{"compound": "amorphous multicomponent oxide with In, Ga and Zn cations in a mole ratio of 1:1:2", "system": "Ga atom (bonded to 4 O at 1.80 to 1.92 Å), no defects, quench #1", "method": "HSE06 on r²SCAN geometries", "remark": "such values missed their lab check; a learned potential made the glass", "quadrupole coupling C_Q of ⁷¹Ga [MHz]": 18.8}
{"compound": "underdense amorphous InGaZnO4 of density 5.24 g/cm³", "system": "Ga atom (bonded to 3 O; to 4 O without the defect; 2.76 Å from the defect) at an O vacancy (charge +2; the missing O was bonded to 2 Ga and 1 Zn; nearest metals Ga at 2.3 Å, Ga at 2.8 Å, Zn at 3.4 Å and In at 4.0 Å)", "method": "HSE06 on r²SCAN geometries", "remark": "such values missed their lab check; a learned potential made the glass", "quadrupole coupling C_Q of ⁷¹Ga [MHz]": 63.2}
{"compound": "amorphous multicomponent oxide with In, Ga and Zn cations in a mole ratio of 3:1:2", "system": "Ga atom (bonded to 4 O at 1.85 to 1.88 Å), no defects, quench #1", "method": "r²SCAN with semicore states", "remark": "such values missed their lab check; a learned potential made the glass", "quadrupole coupling C_Q of ⁷¹Ga [MHz]": 15.5}
{"compound": "amorphous In-Ga-Zn oxide (In:Ga:Zn = 4:2:3)", "system": "Ga atom (bonded to 4 O at 1.79 to 1.89 Å), defect-free, quenched sample 6", "method": "LAK on r²SCAN geometries", "remark": "such values missed their lab check; a learned potential made the glass", "quadrupole coupling C_Q of ⁷¹Ga [MHz]": 16.4}
{"compound": "amorphous In-Ga-Zn oxide (In:Ga:Zn = 1:2:1)", "system": "Ga atom (bonded to 4 O; 3.63 Å from the defect) at an O vacancy (charge 0; the missing O was bonded to 1 In, 2 Ga and 1 Zn; nearest metals In at 1.4 Å, Ga at 1.8 Å, Zn at 2.5 Å, Ga at 2.5 Å and Ga at 3.5 Å)", "method": "r2SCAN", "remark": "such values missed their lab check; a learned potential made the glass; the sign means little, as η is near 1", "quadrupole coupling C_Q of ⁷¹Ga [MHz]": 10.4, "field-gradient asymmetry η": 0.97}
{"compound": "amorphous multicomponent oxide with In, Ga and Zn cations in a mole ratio of 1:3:2", "system": "Ga atom (bonded to 4 O; 3.70 Å from the defect) at an O vacancy holding one H (charge +1; as H on metal; the missing O was bonded to 2 In, 1 Ga and 1 Zn; nearest metals Ga at 1.7 Å, In at 2.1 Å, In at 2.6 Å, Zn at 2.6 Å and Ga at 3.7 Å)", "method": "HSE06 on r²SCAN geometries", "remark": "such values missed their lab check; a learned potential made the glass", "quadrupole coupling C_Q of ⁷¹Ga [MHz]": -19.9}
{"compound": "non-crystalline In-Ga oxide of metal composition In:Ga = 3:1", "system": "Ga atom (bonded to 4 O; 2.04 Å from the defect) at an O vacancy (charge +2; the missing O was bonded to 1 In and 2 Ga; nearest metals Ga at 2.0 Å, Ga at 2.1 Å, In at 2.2 Å, Ga at 3.2 Å and In at 3.2 Å)", "method": "LAK on r²SCAN geometries", "remark": "such values missed their lab check; a learned potential made the glass", "quadrupole coupling C_Q of ⁷¹Ga [MHz]": 30.3}
{"compound": "non-crystalline In-Ga oxide of metal composition In:Ga = 1:2", "system": "Ga atom (bonded to 5 O; 3.70 Å from the defect) at an O vacancy holding one H (charge +1; as H on metal; the missing O was bonded to 2 In and 1 Ga; nearest metals Ga at 1.9 Å, In at 2.2 Å, In at 2.4 Å, Ga at 3.0 Å and Ga at 3.4 Å)", "method": "HSE06 on r²SCAN geometries", "remark": "such values missed their lab check; a learned potential made the glass", "quadrupole coupling C_Q of ⁷¹Ga [MHz]": 26.5}
{"compound": "non-crystalline Ga-Zn oxide of metal composition Ga:Zn = 2:1", "system": "Ga atom (bonded to 4 O; 3.62 Å from the defect) at an O vacancy holding two H (charge +2; as one H on metal and a hydroxyl; the missing O was bonded to 3 Ga; nearest metals Ga at 1.6 Å, Ga at 2.0 Å, Ga at 2.3 Å, Zn at 3.1 Å and Ga at 3.2 Å)", "method": "r2SCAN", "remark": "such values missed their lab check; a learned potential made the glass", "quadrupole coupling C_Q of ⁷¹Ga [MHz]": -10.1, "field-gradient asymmetry η": 0.81}
{"compound": "amorphous multicomponent oxide with In, Ga and Zn cations in a mole ratio of 2:3:1", "system": "Ga atom (bonded to 4 O; 2.49 Å from the defect) at interstitial H (charge -1; as H on metal; nearest metals Ga at 1.6 Å, Zn at 1.7 Å, Ga at 2.5 Å, Ga at 3.0 Å and In at 3.0 Å)", "method": "r2SCAN", "remark": "such values missed their lab check; a learned potential made the glass; usually not the lowest form at this charge; includes a lasting rearrangement of the glass; the sign means little, as η is near 1", "quadrupole coupling C_Q of ⁷¹Ga [MHz]": -20.6, "field-gradient asymmetry η": 0.93}
{"compound": "amorphous Ga-Zn oxide (Ga:Zn = 1:5)", "system": "Ga atom (with a share of the trapped electrons; neighbours O at 1.84, 1.89 and 1.95 Å; nearest metal Zn at 2.34 Å; 2.46 Å from the defect) at an O vacancy holding one H (charge -1; as H on metal; the missing O was bonded to 2 Ga and 1 Zn; nearest metals Ga at 1.7 Å, Zn at 1.8 Å, Ga at 2.5 Å, Zn at 3.1 Å and Zn at 3.3 Å)", "method": "HSE06 on r²SCAN geometries", "remark": "such values missed their lab check; a learned potential made the glass; metals trap two of the electrons, and in HSE06 such forms are almost never as stable as charge +1", "quadrupole coupling C_Q of ⁷¹Ga [MHz]": 30.2, "field-gradient asymmetry η": 0.71}
{"compound": "non-crystalline In-Ga oxide of metal composition In:Ga = 1:1", "system": "Ga atom (bonded to 4 O at 1.83 to 1.87 Å) (the lower in coupling of 2 such), no defects, quench #3", "method": "r2SCAN", "remark": "such values missed their lab check; a learned potential made the glass", "quadrupole coupling C_Q of ⁷¹Ga [MHz]": -3.5, "field-gradient asymmetry η": 0.43}
{"compound": "amorphous multicomponent oxide with In, Ga and Zn cations in a mole ratio of 2:1:1", "system": "Ga atom (bonded to 5 O at 1.88 to 2.12 Å), no defects, quench #1", "method": "HSE06 on r²SCAN geometries", "remark": "such values missed their lab check; a learned potential made the glass", "quadrupole coupling C_Q of ⁷¹Ga [MHz]": -27.6}
{"compound": "amorphous Ga2O3", "system": "Ga atom (bonded to 4 O; 2.72 Å from the defect) at interstitial H (charge -1; as H on metal; nearest metals Ga at 1.6 Å, Ga at 2.0 Å, Ga at 2.7 Å, Ga at 2.8 Å and Ga at 3.2 Å)", "method": "r2SCAN", "remark": "such values missed their lab check; a learned potential made the glass; usually not the lowest form at this charge", "quadrupole coupling C_Q of ⁷¹Ga [MHz]": -22.1, "field-gradient asymmetry η": 0.22}
{"compound": "amorphous multicomponent oxide with In, Ga and Zn cations in a mole ratio of 2:2:1", "system": "Ga atom (bonded to 4 O; 3.08 Å from the defect) at interstitial H (charge -1; as H on metal; nearest metals Zn at 1.7 Å, Ga at 1.7 Å, Ga at 3.1 Å, Ga at 3.4 Å and Zn at 3.5 Å)", "method": "r2SCAN", "remark": "such values missed their lab check; a learned potential made the glass; usually not the lowest form at this charge", "quadrupole coupling C_Q of ⁷¹Ga [MHz]": 13.1, "field-gradient asymmetry η": 0.33}
{"compound": "non-crystalline In-Ga oxide of metal composition In:Ga = 1:5", "system": "Ga atom (bonded to 5 O; 2.64 Å from the defect) at interstitial H (charge +1; as a hydroxyl; nearest metals Ga at 2.3 Å, Ga at 2.6 Å, Ga at 2.6 Å, Ga at 2.7 Å and Ga at 2.9 Å)", "method": "r2SCAN", "remark": "such values missed their lab check; a learned potential made the glass", "quadrupole coupling C_Q of ⁷¹Ga [MHz]": -16.1, "field-gradient asymmetry η": 0.67}